Relaxed structures from a DFT study of Tc on Si's site in SiGe (F-43m)

They can include metastable forms and reference structures, such as a clean host or a free molecule. Learned potentials proposed many of the starting structures, and made any amorphous part.

A periodic cell (Ge128Si127Tc, charge +1, net moment 2 μB), relaxed in r2SCAN:
256
Lattice="-11.0934 11.0934 11.0934 11.0934 -11.0934 11.0934 11.0934 11.0934 -11.0934" pbc="T T T"
Si 9.704 9.709 -9.706
Si 9.701 6.94 -6.929
Ge 8.318 5.548 -5.545
Ge 13.872 5.554 -5.538
Ge 5.547 8.32 -5.548
Ge 11.091 8.324 -5.545
Ge 8.319 11.094 -5.548
Si 4.157 4.161 -4.158
Si 9.701 4.164 -4.154
Si 15.252 4.158 -4.157
Si 6.931 6.935 -4.159
Si 12.473 6.937 -4.157
Si 9.705 9.71 -4.159
Si 6.936 12.487 -4.163
Ge 2.772 2.772 -2.773
Ge 8.318 2.774 -2.769
Ge 13.867 2.773 -2.77
Ge 5.547 5.546 -2.774
Ge 11.092 5.547 -2.77
Ge 2.779 8.313 -2.781
Ge 8.321 8.32 -2.775
Ge 5.553 11.088 -2.781
Si 4.158 1.388 -1.385
Si 9.705 1.387 -1.384
Si 15.253 1.385 -1.385
Si 20.799 1.385 -1.387
Si 1.385 4.158 -1.387
Si 6.931 4.16 -1.384
Si 12.479 4.16 -1.385
Si 18.025 4.157 -1.388
Si 4.158 6.93 -1.385
Si 9.705 6.935 -1.385
Si 15.251 6.931 -1.387
Si 6.936 9.709 -1.386
Si 12.478 9.707 -1.386
Si 4.172 12.498 -1.4
Si 1.402 15.267 -1.399
Ge 2.772 0 0.001
Ge 8.318 0.001 0.002
Ge 13.866 0 0
Ge 19.412 0.001 0
Ge -0.001 2.773 0
Ge 5.545 2.772 0.001
Ge 11.092 2.773 0
Ge 16.639 2.772 0
Ge 2.773 5.542 0
Ge 8.32 5.546 -0.001
Ge 13.865 5.546 0
Ge -0.002 8.308 -0.001
Ge 5.554 8.312 -0.007
Ge 11.093 8.319 0
Ge 2.807 11.059 -0.034
Ge 8.324 11.093 0
Ge 5.557 13.868 -0.001
Ge 2.772 16.652 0
Ge -0.002 19.418 0
Si 4.159 -1.385 1.388
Si 9.705 -1.386 1.387
Si 15.251 -1.386 1.388
Si 1.385 1.387 1.387
Si 6.931 1.387 1.388
Si 12.479 1.386 1.386
Si 18.026 1.387 1.386
Si -1.388 4.158 1.386
Si 4.159 4.158 1.388
Si 9.706 4.159 1.388
Si 15.252 4.159 1.385
Si 1.386 6.926 1.387
Si 6.936 6.929 1.392
Si 12.479 6.933 1.386
Si 4.173 9.693 1.403
Si 9.708 9.706 1.387
Tc 1.386 12.48 1.388
Si 6.939 12.48 1.386
Si -1.402 15.267 1.405
Si 4.173 15.267 1.37
Si 1.385 18.034 1.388
Ge 2.772 -2.769 2.775
Ge 8.319 -2.772 2.776
Ge 13.865 -2.773 2.773
Ge 19.41 -2.77 2.774
Ge -0.002 0.001 2.774
Ge 5.544 0.001 2.775
Ge 11.092 0 2.774
Ge 16.639 0.001 2.772
Ge -2.775 2.773 2.773
Ge 2.772 2.773 2.775
Ge 8.319 2.773 2.773
Ge 13.866 2.774 2.773
Ge -0.001 5.543 2.774
Ge 5.547 5.543 2.774
Ge 11.093 5.546 2.772
Ge 16.638 5.546 2.774
Ge 2.774 8.308 2.774
Ge 8.323 8.318 2.773
Ge 13.865 8.32 2.772
Ge -0.036 11.058 2.808
Ge 5.558 11.092 2.774
Ge 2.807 13.901 2.809
Ge -0.003 16.652 2.776
Si 4.158 -4.156 4.16
Si 15.25 -4.158 4.161
Si 1.384 -1.384 4.162
Si 6.93 -1.387 4.159
Si 12.478 -1.387 4.159
Si 18.024 -1.383 4.16
Si -1.388 1.389 4.16
Si 4.158 1.386 4.162
Si 9.705 1.386 4.159
Si 15.253 1.388 4.158
Si -4.16 4.161 4.158
Si 1.386 4.158 4.161
Si 6.934 4.157 4.161
Si 12.479 4.16 4.158
Si -1.387 6.93 4.16
Si 4.163 6.927 4.164
Si 9.708 6.931 4.16
Si 1.402 9.692 4.173
Si 6.938 9.702 4.163
Si -1.401 12.497 4.175
Si 4.173 12.462 4.173
Si 1.368 15.267 4.174
Ge 8.321 -5.546 5.548
Ge 13.867 -5.547 5.546
Ge 5.546 -2.772 5.549
Ge 11.092 -2.774 5.544
Ge 2.771 0.001 5.548
Ge 8.318 0 5.545
Ge 13.866 0 5.543
Ge -0.001 2.773 5.548
Ge 5.544 2.774 5.547
Ge 11.092 2.773 5.543
Ge 16.639 2.774 5.544
Ge -2.776 5.546 5.549
Ge 2.772 5.543 5.548
Ge 8.318 5.547 5.546
Ge 13.865 5.548 5.543
Ge -5.55 8.319 5.548
Ge 5.547 8.318 5.547
Ge 11.092 8.32 5.545
Ge 8.323 11.092 5.547
Ge -5.551 13.867 5.548
Ge -0.008 8.312 5.555
Ge -2.783 11.087 5.555
Ge 2.773 11.091 5.558
Ge -0.002 13.868 5.559
Ge 5.554 13.872 5.554
Si 6.931 -4.161 6.932
Si 12.474 -4.163 6.93
Si 4.156 -1.387 6.933
Si 9.702 -1.391 6.929
Si 15.251 -1.385 6.93
Si 1.385 1.387 6.935
Si 6.928 1.38 6.931
Si 12.479 1.387 6.927
Si -1.386 4.161 6.933
Si 4.159 4.157 6.936
Si 9.706 4.158 6.931
Si 15.256 4.165 6.928
Si -4.161 6.935 6.933
Si 1.39 6.93 6.937
Si 6.934 6.931 6.935
Si 12.484 6.937 6.93
Si -6.934 9.709 6.933
Si -1.388 9.707 6.938
Si 4.163 9.701 6.939
Si 9.708 9.705 6.935
Si -4.165 12.486 6.938
Si 1.386 12.479 6.94
Si 6.936 12.474 6.936
Ge 8.32 -8.32 8.32
Ge 11.093 -5.551 8.319
Ge 5.547 -5.546 8.321
Ge 2.773 -2.773 8.321
Ge 8.318 -2.775 8.32
Ge 0 0.001 8.321
Ge 5.542 -0.001 8.321
Ge 11.092 -0.001 8.31
Ge -2.772 2.775 8.32
Ge 2.771 2.773 8.322
Ge 8.311 2.779 8.313
Ge 13.866 2.775 8.309
Ge -5.548 5.548 8.32
Ge -0.003 5.546 8.322
Ge 5.544 5.547 8.32
Ge 11.086 5.554 8.313
Ge -8.321 8.323 8.319
Ge -2.776 8.319 8.322
Ge 2.772 8.319 8.323
Ge 8.318 8.321 8.319
Ge -5.549 11.093 8.322
Ge -0.002 11.093 8.324
Ge 5.547 11.092 8.322
Si 9.702 -4.167 9.703
Si 6.927 -1.391 9.703
Si 12.463 -1.4 9.694
Si -1.385 1.388 9.707
Si 4.157 1.386 9.707
Si 9.692 1.369 9.694
Si -4.156 4.165 9.704
Si 1.386 4.161 9.708
Si 6.928 4.159 9.708
Si -6.931 6.94 9.704
Si -1.387 6.935 9.708
Si 4.159 6.932 9.709
Si 9.706 6.936 9.708
Si -9.708 9.709 9.707
Si -4.161 9.709 9.708
Si 1.386 9.706 9.709
Si 6.933 9.706 9.709
Ge 8.318 -5.551 11.093
Ge 5.543 -2.775 11.093
Ge 2.772 -0.001 11.094
Ge 8.307 -0.002 11.093
Ge -0.001 2.774 11.095
Ge 5.541 2.774 11.094
Ge 11.057 2.807 11.06
Ge -2.772 5.548 11.095
Ge 2.77 5.547 11.095
Ge 8.311 5.554 11.088
Ge -5.548 8.324 11.094
Ge -0.002 8.321 11.095
Ge 5.544 8.321 11.093
Si 6.929 -4.164 12.474
Si 4.158 -1.388 12.48
Si 9.692 -1.401 12.463
Si 1.386 1.387 12.481
Si 6.926 1.387 12.481
Si -1.386 4.161 12.481
Si 4.156 4.161 12.481
Si -4.158 6.937 12.476
Si 1.385 6.934 12.481
Si 6.928 6.937 12.486
Ge 8.311 -2.781 13.873
Ge 0 -0.001 13.867
Ge 5.542 0 13.868
Ge -2.77 2.773 13.867
Ge 2.772 2.774 13.868
Ge 8.307 2.774 13.869
Ge 0 5.547 13.867
Ge 5.542 5.548 13.868
Ge -5.54 5.555 13.874
Si 4.159 -4.159 15.251
Si 1.388 -1.387 15.254
Si 6.929 -1.386 15.253
Si -1.386 1.385 15.254
Si 4.158 1.388 15.255
Si -4.157 4.159 15.253
Si 1.384 4.16 15.254
Si 6.926 4.165 15.258
Si -1.388 6.932 15.252
Ge 2.772 0.001 16.64
Ge 0 2.772 16.64
Si 1.386 1.386 18.027
Si -1.388 4.157 18.025
Ge 0 0.001 19.413

A periodic cell (Ge128Si127Tc, net moment 1 μB), relaxed in r2SCAN:
256
Lattice="-11.0934 11.0934 11.0934 11.0934 -11.0934 11.0934 11.0934 11.0934 -11.0934" pbc="T T T"
Si 9.705 9.708 -9.706
Ge 8.318 8.322 -8.318
Si 9.705 6.935 -6.933
Si 6.931 9.709 -6.932
Si 6.931 15.252 -6.933
Ge 8.319 5.547 -5.547
Ge 13.866 5.558 -5.54
Ge 5.545 8.321 -5.546
Ge 11.091 8.322 -5.545
Ge 8.319 11.094 -5.546
Si 4.159 4.159 -4.16
Si 9.706 4.161 -4.158
Si 15.25 4.161 -4.161
Si 6.932 6.934 -4.16
Si 12.476 6.94 -4.155
Si 4.157 9.706 -4.158
Si 9.705 9.709 -4.159
Si 6.933 12.483 -4.16
Ge 2.772 2.773 -2.773
Ge 8.32 2.774 -2.773
Ge 13.865 2.773 -2.775
Ge 5.547 5.545 -2.774
Ge 11.092 5.549 -2.772
Ge 8.318 8.321 -2.773
Ge 5.547 11.093 -2.774
Si 4.159 1.388 -1.386
Si 9.706 1.386 -1.387
Si 15.252 1.387 -1.388
Si 1.386 4.159 -1.387
Si 6.933 4.159 -1.386
Si 12.479 4.16 -1.388
Si 18.025 4.158 -1.388
Si 4.16 6.929 -1.387
Si 9.705 6.935 -1.386
Si 15.252 6.932 -1.387
Si 6.931 9.706 -1.384
Si 4.164 12.496 -1.392
Ge 2.772 0 0.001
Ge 8.319 0.001 0.001
Ge 13.865 0.001 -0.001
Ge 19.412 0 0
Ge -0.001 2.773 0
Ge 5.546 2.773 0.001
Ge 11.093 2.772 -0.001
Ge 16.638 2.772 -0.001
Ge 2.772 5.545 0.001
Ge 8.322 5.543 0
Ge 13.865 5.546 0
Ge -0.002 8.316 0
Ge 5.552 8.309 -0.001
Ge 11.092 8.32 0.001
Ge 2.787 11.088 -0.014
Ge 8.318 11.093 0.001
Ge 5.547 13.873 0.004
Ge 2.773 16.644 0
Ge -0.001 19.415 0.001
Si 4.159 -1.386 1.388
Si 9.707 -1.384 1.387
Si 15.25 -1.384 1.387
Si 1.385 1.387 1.388
Si 6.933 1.387 1.388
Si 12.479 1.386 1.386
Si 18.025 1.387 1.387
Si -1.388 4.159 1.387
Si 4.16 4.159 1.388
Si 9.708 4.158 1.387
Si 15.25 4.158 1.386
Si 1.386 6.932 1.387
Si 6.938 6.927 1.389
Si 12.479 6.933 1.386
Si 4.165 9.696 1.387
Si 9.705 9.706 1.387
Tc 1.386 12.48 1.387
Si 6.931 12.48 1.387
Si 4.165 15.264 1.388
Si 1.385 18.028 1.387
Ge 2.771 -2.771 2.774
Ge 8.321 -2.77 2.775
Ge 13.865 -2.772 2.774
Ge -0.002 0 2.774
Ge 5.545 0 2.774
Ge 11.093 0.001 2.775
Ge 16.638 0.001 2.773
Ge -2.775 2.773 2.773
Ge 2.773 2.773 2.775
Ge 8.32 2.772 2.774
Ge 13.864 2.772 2.774
Ge 0 5.545 2.773
Ge 5.547 5.545 2.775
Ge 11.093 5.546 2.773
Ge 16.636 5.543 2.774
Ge 2.773 8.316 2.775
Ge 8.32 8.318 2.774
Ge -0.015 11.088 2.788
Ge 5.548 11.088 2.77
Ge 2.786 13.872 2.788
Ge -0.002 16.644 2.775
Si 4.159 -4.155 4.161
Si 9.705 -4.161 4.16
Si 15.251 -4.159 4.161
Si 1.385 -1.385 4.162
Si 6.933 -1.385 4.161
Si 12.478 -1.387 4.161
Si -1.388 1.388 4.161
Si 4.159 1.386 4.162
Si 9.706 1.387 4.162
Si 15.251 1.387 4.161
Si 1.386 4.159 4.161
Si 6.933 4.158 4.162
Si 12.479 4.16 4.161
Si -1.389 6.929 4.161
Si 4.16 6.931 4.161
Si 9.707 6.932 4.161
Si -4.16 9.705 4.158
Si 1.385 9.696 4.166
Si 6.934 9.705 4.16
Si -1.393 12.495 4.166
Si 4.164 12.465 4.165
Si -4.162 15.255 4.16
Si 1.386 15.264 4.167
Ge 8.318 -5.547 5.547
Ge 5.547 -2.771 5.549
Ge 11.092 -2.775 5.547
Ge 2.771 0.001 5.549
Ge 8.32 0 5.548
Ge 13.865 0 5.548
Ge -0.001 2.774 5.548
Ge 5.546 2.773 5.548
Ge 11.093 2.773 5.548
Ge 16.637 2.774 5.547
Ge -2.776 5.545 5.549
Ge 2.774 5.545 5.549
Ge 8.319 5.546 5.548
Ge 13.866 5.549 5.546
Ge -5.547 8.32 5.547
Ge 5.546 8.319 5.546
Ge 11.092 8.323 5.544
Ge -2.776 11.092 5.548
Ge 2.769 11.087 5.549
Ge 8.319 11.092 5.546
Ge -5.548 13.867 5.546
Ge 0.002 13.872 5.549
Ge 5.547 13.867 5.548
Ge -0.002 8.309 5.553
Si 6.933 -4.16 6.934
Si 12.477 -4.166 6.929
Si 4.158 -1.385 6.935
Si 9.706 -1.388 6.933
Si 1.385 1.387 6.935
Si 6.932 1.384 6.934
Si 12.479 1.387 6.935
Si -1.388 4.159 6.935
Si 4.159 4.158 6.936
Si 9.708 4.16 6.935
Si 15.252 4.162 6.932
Si -4.162 6.933 6.934
Si 1.387 6.927 6.939
Si 6.932 6.933 6.934
Si 12.481 6.94 6.929
Si -6.934 9.708 6.933
Si -1.386 9.705 6.932
Si 4.159 9.705 6.935
Si 9.706 9.707 6.933
Si -4.162 12.482 6.934
Si 1.385 12.479 6.932
Si 6.933 12.477 6.934
Ge 8.319 -8.321 8.32
Ge 5.546 -5.547 8.319
Ge 11.091 -5.549 8.32
Ge 2.772 -2.77 8.324
Ge 8.32 -2.774 8.322
Ge 13.867 -2.785 8.314
Ge -0.002 0.001 8.322
Ge 5.545 0 8.322
Ge 11.096 -0.006 8.319
Ge -2.775 2.774 8.322
Ge 2.772 2.773 8.323
Ge 8.318 2.774 8.32
Ge 13.862 2.779 8.318
Ge -5.549 5.547 8.321
Ge -0.002 5.544 8.324
Ge 5.546 5.546 8.321
Ge 11.091 5.558 8.314
Ge -8.32 8.322 8.32
Ge -2.775 8.321 8.32
Ge 2.773 8.318 8.321
Ge 8.318 8.322 8.319
Ge -5.548 11.094 8.32
Ge -0.001 11.093 8.319
Ge 5.545 11.093 8.32
Si 9.706 -9.708 9.707
Si 9.706 -4.162 9.707
Si 1.385 -1.385 9.709
Si 6.931 -1.388 9.708
Si 12.479 -1.398 9.701
Si -1.389 1.387 9.708
Si 4.16 1.387 9.709
Si 9.701 1.371 9.702
Si -4.161 4.162 9.708
Si 1.386 4.159 9.71
Si 6.933 4.161 9.71
Si 12.478 4.171 9.702
Si -6.935 6.935 9.707
Si -1.388 6.935 9.707
Si 4.159 6.932 9.708
Si 9.705 6.938 9.707
Si -9.708 9.708 9.707
Si -4.161 9.708 9.707
Si 1.386 9.706 9.706
Si 6.931 9.708 9.707
Ge 8.318 -5.549 11.092
Ge 5.545 -2.776 11.093
Ge 2.773 0.001 11.095
Ge 8.317 -0.006 11.097
Ge -0.002 2.773 11.095
Ge 5.547 2.774 11.095
Ge 11.078 2.779 11.08
Ge -2.774 5.549 11.094
Ge 2.772 5.547 11.095
Ge 8.313 5.558 11.093
Ge -5.548 8.322 11.093
Ge -0.001 8.321 11.094
Ge 5.542 8.323 11.093
Si 6.928 -4.167 12.478
Si 4.16 -1.387 12.48
Si 9.7 -1.398 12.481
Si 1.386 1.387 12.481
Si 6.934 1.387 12.481
Si -1.389 4.161 12.481
Si 4.159 4.161 12.481
Si 9.7 4.171 12.481
Si -4.157 6.94 12.479
Si 1.385 6.934 12.481
Si 6.927 6.94 12.483
Ge 2.772 -2.773 13.866
Ge 8.313 -2.785 13.868
Ge -0.002 0.001 13.866
Ge 5.547 0 13.866
Ge -2.776 2.774 13.866
Ge 2.773 2.773 13.867
Ge 8.317 2.779 13.864
Ge -0.001 5.546 13.867
Ge 5.545 5.549 13.868
Ge -5.542 5.558 13.868
Si 4.159 -4.159 15.252
Si 1.387 -1.385 15.252
Si -1.389 1.387 15.253
Si 4.16 1.386 15.253
Si -4.163 4.161 15.252
Si 1.385 4.158 15.252
Ge 2.773 0.001 16.64
Ge -0.001 2.772 16.639
Ge 2.773 5.543 16.638
Si 1.386 1.387 18.027
Si -1.388 4.158 18.026
Ge -0.001 0 19.413

A periodic cell (Ge128Si127Tc, charge -1), relaxed in r2SCAN:
256
Lattice="-11.0934 11.0934 11.0934 11.0934 -11.0934 11.0934 11.0934 11.0934 -11.0934" pbc="T T T"
Ge 8.319 8.319 -8.318
Si 15.253 6.931 -6.932
Si 6.933 9.706 -6.933
Si 12.48 9.704 -6.933
Ge 8.323 11.094 -5.55
Ge 13.862 5.553 -5.541
Ge 5.546 8.32 -5.545
Ge 11.092 8.319 -5.546
Ge 5.546 13.868 -5.545
Si 4.16 4.16 -4.16
Si 15.253 4.161 -4.162
Si 6.934 6.932 -4.161
Si 12.48 6.938 -4.155
Si 4.16 9.706 -4.157
Si 9.707 9.706 -4.16
Si 6.938 12.479 -4.165
Si 4.156 15.25 -4.157
Ge 2.772 2.774 -2.772
Ge 8.319 2.775 -2.774
Ge 5.546 5.548 -2.773
Ge 11.092 5.547 -2.774
Ge 8.319 8.32 -2.773
Ge 5.552 11.098 -2.779
Ge 2.774 13.868 -2.767
Ge 5.545 16.638 -2.771
Si 4.157 1.387 -1.384
Si 15.252 1.387 -1.389
Si 1.387 4.163 -1.386
Si 6.933 4.16 -1.387
Si 12.48 4.16 -1.389
Si 4.16 6.936 -1.387
Si 9.707 6.933 -1.387
Si 1.393 9.705 -1.388
Si 6.93 9.706 -1.387
Si 4.161 12.473 -1.388
Si 9.704 12.48 -1.386
Si 6.93 15.25 -1.383
Si 4.156 18.024 -1.383
Si 1.386 20.798 -1.386
Ge 2.772 -0.002 0.002
Ge 8.32 0.001 -0.001
Ge 13.865 0.001 -0.001
Ge 19.414 -0.001 0.001
Ge 0.001 2.775 0.002
Ge 5.545 2.774 0.001
Ge 11.094 2.772 -0.001
Ge 16.639 2.772 -0.001
Ge 8.323 5.543 0.001
Ge 13.865 5.546 -0.001
Ge 2.772 5.551 0.001
Ge 5.552 8.314 0.005
Ge 11.092 8.321 0.001
Ge 2.765 11.102 0.008
Ge 8.315 11.094 0.001
Ge 0.008 13.859 0.009
Ge 5.54 13.868 -0.001
Ge 2.774 16.634 -0.001
Ge 0.001 19.409 0.001
Si 4.159 -1.389 1.387
Si 9.709 -1.384 1.387
Si 15.25 -1.384 1.387
Si 1.386 1.387 1.387
Si 6.933 1.387 1.387
Si 12.479 1.387 1.387
Si 18.026 1.387 1.387
Si -1.387 4.163 1.387
Si 4.159 4.163 1.387
Si 9.709 4.157 1.387
Si 15.25 4.157 1.387
Si 1.386 6.941 1.387
Si 6.938 6.928 1.386
Si 12.479 6.933 1.387
Si -1.389 9.705 1.394
Si 4.161 9.705 1.38
Si 9.704 9.707 1.387
Tc 1.386 12.48 1.387
Si 6.925 12.48 1.387
Si 4.161 15.255 1.394
Si 1.386 18.019 1.387
Si -1.387 20.798 1.387
Ge 8.323 -2.77 2.773
Ge 13.865 -2.773 2.775
Ge 0.001 -0.002 2.772
Ge 5.545 -0.001 2.773
Ge 11.094 0.001 2.775
Ge 16.639 0.001 2.775
Ge -2.773 2.774 2.773
Ge 2.772 2.775 2.772
Ge 8.32 2.772 2.775
Ge 13.865 2.772 2.775
Ge 5.546 5.548 2.775
Ge 11.094 5.546 2.775
Ge 16.636 5.543 2.773
Ge 0.001 5.551 2.773
Ge 2.774 8.326 2.775
Ge 8.318 8.32 2.775
Ge 0.008 11.102 2.765
Ge 5.54 11.092 2.775
Ge -2.768 13.868 2.775
Ge 2.765 13.859 2.765
Ge 8.315 13.866 2.773
Ge -0.002 16.634 2.775
Ge 2.772 19.409 2.773
Si 9.707 -4.16 4.161
Si 15.253 -4.16 4.16
Si 6.933 -1.386 4.161
Si 12.48 -1.386 4.163
Si -1.384 1.387 4.158
Si 4.157 1.386 4.158
Si 9.707 1.387 4.163
Si 15.252 1.386 4.163
Si -4.161 4.16 4.161
Si 1.386 4.163 4.16
Si 6.932 4.16 4.16
Si 12.479 4.16 4.163
Si -1.388 6.936 4.161
Si 4.156 6.936 4.157
Si 9.706 6.934 4.16
Si -4.158 9.706 4.161
Si 1.379 9.705 4.162
Si 6.93 9.71 4.157
Si -1.389 12.473 4.162
Si 4.161 12.487 4.162
Si 9.704 12.481 4.16
Si -4.157 15.25 4.157
Si 1.393 15.255 4.162
Si 6.93 15.254 4.161
Si -1.384 18.024 4.157
Ge 8.319 -5.547 5.547
Ge 5.546 -2.774 5.547
Ge 11.092 -2.774 5.548
Ge 2.772 -0.001 5.546
Ge 8.319 -0.001 5.548
Ge 0 2.774 5.546
Ge 5.542 2.773 5.543
Ge -2.773 5.548 5.547
Ge 2.774 5.548 5.547
Ge 8.32 5.546 5.548
Ge 13.867 5.547 5.548
Ge -5.546 8.32 5.547
Ge 5.545 8.322 5.545
Ge 11.093 8.324 5.543
Ge 2.774 11.092 5.541
Ge 8.318 11.092 5.547
Ge -5.546 13.868 5.547
Ge -0.002 13.868 5.541
Ge -2.772 16.638 5.545
Ge 13.865 0.001 5.551
Ge 11.094 2.772 5.551
Ge 0.004 8.314 5.553
Ge -2.78 11.098 5.553
Ge 5.552 13.862 5.553
Si 9.707 -6.933 6.934
Si 6.934 -4.158 6.935
Si 12.48 -4.165 6.929
Si 4.16 -1.386 6.934
Si 9.709 -1.384 6.937
Si 1.386 1.387 6.934
Si 6.928 1.387 6.929
Si 12.479 1.387 6.941
Si -1.388 4.16 6.934
Si 4.159 4.16 6.933
Si 9.706 4.161 6.936
Si -4.162 6.932 6.935
Si 1.385 6.928 6.939
Si 6.931 6.935 6.932
Si 12.479 6.938 6.929
Si -6.934 9.706 6.934
Si -1.388 9.706 6.931
Si 4.156 9.71 6.931
Si 9.706 9.707 6.933
Si -4.166 12.479 6.939
Si 1.386 12.48 6.926
Si 6.938 12.481 6.939
Si -1.384 15.25 6.931
Ge 8.323 -8.321 8.324
Ge 5.546 -5.547 8.319
Ge 11.092 -5.546 8.32
Ge 2.772 -2.77 8.324
Ge 8.321 -2.772 8.322
Ge 13.862 -2.779 8.314
Ge -0.002 0.001 8.321
Ge 5.547 -0.001 8.32
Ge 11.092 -0.001 8.326
Ge -2.775 2.775 8.32
Ge 2.774 2.772 8.321
Ge 8.314 2.769 8.314
Ge 0 5.543 8.324
Ge 5.547 5.546 8.321
Ge 11.097 5.553 8.315
Ge -8.319 8.319 8.32
Ge -2.773 8.32 8.319
Ge 2.774 8.32 8.319
Ge 8.32 8.319 8.321
Ge -5.551 11.094 8.324
Ge 0.001 11.094 8.316
Ge 5.546 11.092 8.319
Ge 2.772 13.866 8.316
Si 9.709 -9.707 9.71
Si 6.933 -6.933 9.707
Si 4.16 -4.16 9.707
Si 9.709 -4.157 9.71
Si 1.386 -1.384 9.71
Si 6.936 -1.384 9.71
Si 4.162 1.387 9.707
Si 9.704 1.394 9.705
Si 1.386 4.157 9.71
Si 6.935 4.161 9.707
Si 12.473 4.162 9.705
Si -1.387 6.933 9.707
Si 4.159 6.934 9.707
Si 9.706 6.931 9.707
Si -4.161 9.706 9.707
Si 1.386 9.707 9.705
Si 6.932 9.707 9.707
Si -1.387 12.48 9.705
Ge 8.319 -5.546 11.092
Ge 5.547 -2.774 11.092
Ge 11.092 -2.768 11.093
Ge 2.774 0.001 11.095
Ge 8.325 -0.001 11.093
Ge -0.002 2.772 11.095
Ge 5.55 2.772 11.095
Ge -2.775 5.547 11.092
Ge 2.774 5.546 11.095
Ge 8.314 5.553 11.098
Ge -5.547 8.319 11.092
Ge 0 8.321 11.093
Ge 5.542 8.324 11.094
Si 6.928 -4.165 12.481
Si 4.162 -1.386 12.481
Si 1.386 1.387 12.48
Si 6.94 1.387 12.48
Si -1.39 4.16 12.481
Si 4.162 4.16 12.48
Si 9.704 4.162 12.473
Si -4.155 6.938 12.481
Si 1.386 6.933 12.48
Si 6.928 6.938 12.48
Ge 2.774 -2.773 13.866
Ge 8.314 -2.779 13.863
Ge -0.002 0.001 13.866
Ge 5.55 0.001 13.866
Ge 2.774 2.772 13.866
Ge -0.002 5.546 13.866
Ge 5.547 5.547 13.868
Ge -5.541 5.553 13.863
Si 4.159 -4.16 15.254
Si 1.386 -1.384 15.251
Si 4.162 1.386 15.253
Si 1.386 4.157 15.251
Ge 2.774 0.001 16.64
Ge -0.002 2.772 16.64
Ge 2.772 5.543 16.637
Si 1.386 1.387 18.027
Ge 0 -0.001 19.414
